Computed values

the P-4m2 phase of InAlP2 with magnesium substituted for 6.25% of its aluminum atoms (6.8×10²⁰ dopants per cm³) (long-range-ordered alloy, regularly spaced neutral dopants, constrained to the pristine r2SCAN cell, no SO coupling) was studied in DFT (r2SCAN) (remark: not checked against measurements), where its number of free holes per dopant equals 1.
heavily beryllium-doped germanium (Fd-3m, 3.12% of sites substituted, 1.4×10²¹ cm⁻³) (periodic neutral impurities, r2SCAN lattice of the undoped host, spin-orbit coupling neglected, conduction band minimum taken at the L point) was studied in HSE06 on r2SCAN geometries (remark: not checked against measurements), where its number of free holes per dopant equals 2.
bulk BP (F-43m) in which Ge substitutes for 6.25% of the P (N_Ge = 2.7×10²¹ cm⁻³) (periodic dopants in the neutral charge state, lattice vectors of the r2SCAN-relaxed undoped host, spin-orbit effects omitted) was studied in HSE06 on r2SCAN geometries (remark: not checked against measurements), where its number of free holes per dopant equals 1 and its theoretical band gap of the undoped host equals 1.964 eV.
Within r2SCAN on r2SCAN+rVV10 geometries, 2H-stacked MoTe2 (P63/mmc) in which vanadium substitutes for 4.17% of the molybdenum atoms (impurity density 5.4×10²⁰ cm⁻³) (layered crystal in bulk form, neutral dopant superlattice, r2SCAN+rVV10 cell parameters of the undoped host, SOC excluded) (remark: not checked against measurements) is found to have a number of free holes per dopant of 1.
Within LAK on r2SCAN geometries, bulk BP (F-43m) in which Si substitutes for 6.25% of the P (N_Si = 2.7×10²¹ cm⁻³) (periodic dopants in the neutral charge state, lattice vectors of the r2SCAN-relaxed undoped host, spin-orbit effects omitted) (remark: not checked against measurements) is found to have a number of free holes per dopant of 1.
Within TASK on r2SCAN geometries, Si3Ge (P-4m2) with B on 1.04% of the Si sites (3.8×10²⁰ cm⁻³) (ordered alloy, periodic array of neutral dopants, site beside 4 Si, at the undoped r2SCAN lattice, site symmetry -42m, no spin-orbit coupling) (remark: not checked against measurements; another form is close in energy, and other methods may prefer it) is found to have a number of free holes per dopant of 1.
Within TASK on r2SCAN geometries, GaAs (F-43m) with Mn on 3.12% of the Ga sites (6.9×10²⁰ cm⁻³) (periodic array of neutral dopants, at the undoped r2SCAN lattice, site symmetry -43m, no spin-orbit coupling) (remark: not checked against measurements; one dopant per cell can't show mixed charge states) is found to have a number of free holes per dopant of 1.